Calculated properties

compound  symmetry  case  theory  remark  result
(010)-oriented orthorhombic Cu2BaP4 surface  Fddd, orthorhombic  5.0 Å thick film  DFT-r2SCAN  -  surface energy γ 0.71 J m⁻²
fluorite-type platinum dialuminide  Fm-3m, cubic  substitutional antimony impurity at the platinum site, 1/16 substitution  HSE03  -  N(E) within ~0.4 eV of EF 0.323 states/eV per atom
(110)-oriented orthorhombic dicobalt carbide surface  Pnnm, orthorhombic  6.1 Å thick film  DFT-PBEsol  -  N(E) within ~0.2 eV of EF 1.140 states/eV per atom; spin polarisation near the Fermi level -54.07 %; maximum site-projected spin moment 1.015 μ_B
trigonal SnGeS2Se2  P3m1, trigonal  substitutional phosphorus impurity at the selenium site (next to 3 Ge), 1/8 substitution  AK13  -  net spin magnetisation per cell 1 μ_B; maximum site-projected spin moment 0.364 μ_B
NbV4Pt5  P4/mmm  -  DFT-PBEsol  -  B0 266 GPa
(101)-oriented tetragonal Mn2Ti3Hf surface  P4/mmm, tetragonal  8.6 Å thick film  PET-OMat-S (machine-learned potential)  -  surface energy γ 1.87 J m⁻²
orthorhombic Al5Au5Sr2  Pmmm, orthorhombic  substitutional copper impurity at the gold site (next to 6 Al), 1/10 substitution  v2-sregTM  -  N(E) within ~0.4 eV of EF 0.372 states/eV per atom
orthorhombic AgScSrSeTe2  Cmcm, orthorhombic  -  vdW-DF3-opt2  doubtful: it includes the strain energy of another functional's geometry  formation energy from the elements -1.22 eV/atom
InTeS2  R-3m  (11-20) surface, 13.2 Å film  BLYP  -  E_vac − EF 4.44 eV
YSc5S6  C2/m  -  DFT (LDA)  -  N(E) within ~0.4 eV of EF 0.547 states/eV per atom
Sn5HgSe6  C2/m  (010) surface, 18.8 Å film  DFT-HSE06  doubtful: this k-mesh is coarse for a metal  E_vac − EF 4.48 eV
monoclinic HgCd7Se7Te  Cm, monoclinic  neutral selenium vacancy (site 6 of 7), 32-atom simulation cell, with respect to the elemental phases  AM05  doubtful: it includes the strain energy of another functional's geometry  defect formation energy 2.73 eV
Hf4NbC5  C2/m  neutral Hf vacancy (site 2 of 2), 30-atom cell, from the pure elements  PET-OMat-S (machine-learned potential)  -  defect formation energy 7.79 eV
hexagonal Cu4Ti3Si2  P-62m, hexagonal  -  AM05  -  calculated electronic band gap 0.00 eV
SrIn2I4  C2/m  (001) surface, 16.4 Å film  r2SCAN+D4  -  IP 5.52 eV
BeZn3S4  P-43m  Ga substituting for Zn, 1 in 12  DFT-HSE06  -  calculated largest gap near EF 2.595 eV; calculated HOMO-LUMO energy gap ΔEHL 0.556 eV; net spin magnetisation per cell 1 μ_B; maximum site-projected spin moment 0.279 μ_B
Ga3PtBa  -  (100)-oriented film, approx. thickness 11 Å, In instead of the outermost Ga  HSE12s  -  E_vac − EF 3.60 eV
GeSi8C3  Pmm2  neutral C vacancy (next to 2 C), 48-atom cell, from the pure elements  DFT-HSE06  doubtful: it includes the strain energy of another functional's geometry  defect formation energy 1.99 eV
orthorhombic RuNb3  Cmcm, orthorhombic  -  DFT-r2SCAN  -  a-axis lattice constant 6.453 Å; b 9.083 Å; c 4.558 Å; density ρ 9.441 g cm⁻³; mean distance to the closest neighbouring atom 2.779 Å; shortest interatomic contact 2.778 Å
orthorhombic HgNa2Br4  Cmmm, orthorhombic  neutral mercury on the sodium site, 28-atom host supercell  DD-r2SCANH  -  calculated HOMO-LUMO energy gap ΔEHL 1.941 eV; net spin magnetisation per cell 1 μ_B; maximum site-projected spin moment 0.500 μ_B
Heusler NbNi2Ga  Fm-3m  (110) surface, 8.4 Å film  DFT-PBEsol  -  surface energy γ 2.08 J m⁻²
monoclinic SnNiTe4  P2/m, monoclinic  neutral tin vacancy, 24-atom simulation cell, with respect to the elemental phases  GAM  doubtful: it includes the strain energy of another functional's geometry  defect formation energy -0.24 eV
Na2LaSbTeS3  Pm  -  r2SCAN+D3(BJ)-ATM  -  formation energy from the elements -1.40 eV/atom
hexagonal V3TaTe8  P-6m2, hexagonal  -  r2SCAN+D3(BJ)  -  N(E) within ~0.4 eV of EF 0.429 states/eV per atom; spin polarisation near the Fermi level 34.38 %; maximum site-projected spin moment 1.374 μ_B